Calculated properties

According to PET-MAD-S 1.6 (machine-learned potential), cubic NbTi7 [Im-3m] (remark: without LO-TO splitting) has a highest zone-center phonon of 229 cm-1.

According to DFT-PBE, tetragonal ordered In0.5Ga0.5P [P-4m2] has a volume of 23.6 Å³/atom.

According to GFN1-xTB (tight binding), orthorhombic RhRu11 [Amm2] ((010) in-plane biaxial strain of -1.2%) has a volume of 13.9 Å³/atom.

According to PET-OMat-S (machine-learned potential), tetragonal BaNbO6PbZr [P4mm] (P = 5 GPa) has a volume of 14.1 Å³/atom.

According to DFT-r2SCAN, HfNbO4 [P21212] has a volume of 12.0 Å³/atom.

At the DFT-PBEsol level, a free-standing 2D crystal of GeInSbTe4 (remark: doubtful) shows an ionization potential of 5.19 eV.

According to RPBE, monoclinic NbO8TiV2 [Pm] (remark: doubtful: it includes the strain energy of another functional's geometry) has a formation energy of -2.40 eV/atom.

According to DFT-PBEsol, monoclinic MoN4W2Zr [P2/m] ((001) in-plane biaxial strain of -1%) has a density of states within about 0.2 eV of the Fermi level of 0.403 states/eV per atom, an energy relative to the unstrained cell of 4.873 meV/atom and a mean in-plane stress, positive in tension of -7.468 GPa.

At the rev-vdW-DF2 level, trigonal Mo3NbS5Se3 [P3m1] shows a calculated band gap of 0.00 eV.

At the DFT-PBE level, orthorhombic ordered Zr1.5Ti1.5InC [Pmmm] shows a volume of 17.3 Å³/atom.

According to PET-MAD-S 1.6 (machine-learned potential), CoNiB2 [Amm2] (-3% biaxial strain in the (001) plane) has a volume of 7.4 Å³/atom.

At the GFN1-xTB (tight binding) level, In5P4Sb [R3m] (-2% biaxial strain in the (0001) plane) shows an energy relative to the unstrained cell of 7.172 meV/atom and a mean in-plane stress, positive in tension of -2.089 GPa.

According to DFT-PBE, rhombohedral ordered In0.6Ga0.4P0.8As0.2 [R3m] (uniaxially strained by +1.5% along [0001], zero transverse strain) has a mean distance to the nearest neighbour of 2.486 Å, a shortest distance from As to its first shell of neighbours of 2.523 Å and a longest distance from As to its first shell of neighbours of 2.698 Å.

According to DFT-PBEsol, tetragonal HgPbSTe [P4/mmm] has a volume of 26.9 Å³/atom.

According to DFT-PBE, hexagonal IrRu [P-6m2] ((0001) in-plane biaxial strain of -1.2%) has a volume of 13.9 Å³/atom.

At the GLLB-SC level, Zn4S3Se [P3m1] shows a hole mass (harmonic mean over directions) of 0.427 m_e.

According to DFT-PBE, trigonal AsHg2I [P3m1] has a formation energy of -0.12 eV/atom.

At the DFT-PBEsol level, trigonal AlGaInP3 [P3m1] (P3m1 configuration, 33% heteroatomic pairs) shows a lattice constant a of 3.957 Å, a lattice constant c of 9.700 Å, a density of 3.844 g/cm³ and a mean distance to the nearest neighbour of 2.384 Å.

According to DFT-PBEsol, tetragonal BaO6Sc2Zr [P4/mmm] has a volume of 12.7 Å³/atom.

According to DFT-PBEsol, orthorhombic Ag5HfSn2 [Pmm2] has a volume of 18.7 Å³/atom.

According to PBE+rVV10L, monoclinic ordered AgAsS1.5Te0.5Se [Cm] has a density of states within about 0.2 eV of the Fermi level of 0.306 states/eV per atom.

According to DFT-PBEsol, Ba2TiNbO6 [P4/mmm] (at 7.5 GPa) has a lattice constant a of 3.977 Å, a lattice constant c of 7.937 Å, a density of 6.765 g/cm³, a mean distance to the nearest neighbour of 2.137 Å, a shortest distance from Ti to its first shell of neighbours of 1.972 Å and a longest distance from Ti to its first shell of neighbours of 1.989 Å.

At the DFT-PBE level, tetragonal CdHgS4Sn [I-4] shows a hole mass (harmonic mean over directions) of 0.384 m_e.

At the r2SCAN+rVV10 level, NbWTe4 [Pmn21] shows a calculated band gap of 0.00 eV.

According to DFT-PBE, hexagonal BaHfS3 [P63/mmc] has a lowest optical phonon at the zone centre (negative if imaginary) of -56.74 cm⁻¹.

At the DFT-PBEsol level, HfZrNbN3 [P3m1] (+1.5% uniaxial strain along [0001]) shows a volume of 11.3 Å³/atom.

According to DFT-PBEsol, Cu2CdSnTe4 [I-42m] (+2.4% biaxial strain in the (001) plane, other dimensions held) has a mean distance to the nearest neighbour of 2.658 Å, a shortest distance from Cd to its first shell of neighbours of 2.854 Å and a longest distance from Cd to its first shell of neighbours of 2.854 Å.

According to DFT-r2SCAN, trigonal BInN2 [P3m1] (P = 4 GPa) has a volume of 10.3 Å³/atom.

According to DFT-r2SCAN, monoclinic GaInS3 [C2/m] has a hole mass (harmonic mean over directions) of 0.317 m_e.

At the HSE06+D3(BJ) level, a free-standing 2D crystal of GaTe shows a calculated smallest direct gap of 2.387 eV.

At the HSE03 level, HfGeSi2O8 [Immm] shows a calculated band gap of 4.20 eV.

At the DFT-PBEsol level, monoclinic CoNiSi4 [C2/m] ([010]–[001] shear strain: +2.25%) shows a mean distance to the nearest neighbour of 2.289 Å, a shortest distance from Co to its first shell of neighbours of 2.279 Å and a longest distance from Co to its first shell of neighbours of 2.317 Å.